Computed values

r2SCAN+U ΔSCF, scaled to measurement predicts that Ba3GeO5 [I4/mcm] has an estimated energy of Ce³⁺'s lowest 4f-5d absorption of 2.91 eV. r²SCAN gives the (023) face of BiW₂Se₃SBr₂Cl [C2, no. 5] (remark: may be polar) a surface energy of 0.4 J/m². r²SCAN predicts that Ti(CO3)2 [P21/c] has a density of 2.74 g/cm³, an energy above competing phases of 48 meV/atom and a cohesive energy of 6.08 eV/atom. r²SCAN gives CeMoO₄Cl [C2/m, no. 12] a density of 4.17 g/cm³, an energy above competing phases of 13 meV/atom and a cohesive energy of 5.90 eV/atom. r²SCAN predicts that KTaO3 [Pm-3m] has a net moment of 0.0 μB per atom. r2SCAN+rVV10 gives LiMgMnIn₁₂Ga₂As₁₆ [Fmm2, no. 42] a density of 5.34 g/cm³, an energy above competing phases of 75 meV/atom, a cohesive energy of 3.19 eV/atom and a states at Fermi level of 0.13 per eV per atom. r²SCAN predicts that manganous oxide [I-4m2, no. 119] has a shear modulus of 25 GPa and a Young's modulus of 71 GPa. In the lab, MnO (cubic, Fm-3m) shows a Young's modulus of 173 GPa (293 K, polycrystal average from single-crystal data). In the lab, MnO (manganosite, Fm-3m) shows a shear modulus of 68.7 GPa (single crystal, 298 K, Hill average from single-crystal moduli). r²SCAN gives Pb₂Y₄N₃ [P-3m1, no. 164] (remark: with spin-orbit coupling) an energy above competing phases of 127 meV/atom. r2SCAN+rVV10 predicts that the (221) surface of Mg4TeSe3 [P-43m] has a surface energy of 0.7 J/m². HSE06 gives TbLuBr₃ [Pbam, no. 55] (remark: 4f levels left out) a theoretical least direct gap of 1.24 eV. HSE06 predicts that Ba₂SrWO₆ [C2/m, no. 12] has a theoretical band gap of 4.3 eV. HSE06 predicts that Li7TaO6 [R3] has a theoretical least direct gap of 6.35 eV and a theoretical band gap with spin-orbit coupling of 6.08 eV. rev-vdW-DF2 predicts that LuTe₂ [P-3m1, no. 164] has a volume of 32 Å³ per atom. r²SCAN predicts that Zr₂CoAl₃ [R-3m, no. 166] has a largest atomic moment of 1.52 μB, a magnetisation of 0.00 T, a size of the spin polarisation at Fermi level of 0.00 % and a lead of parallel spins over the best other order of -43 meV per magnetic atom. r²SCAN predicts that the (100) face of molybdenum diphosphide [Cmc2₁, no. 36] (slab: large) has an adsorption energy of H by r2SCAN of -0.27 eV, an adsorption energy of S by r2SCAN of -0.66 eV and an adsorption energy of H less that of S by r2SCAN of 0.39 eV. r²SCAN predicts that silver metaantimonate [Pn-3, no. 201] has a shear modulus of 37 GPa and a Young's modulus of 98 GPa.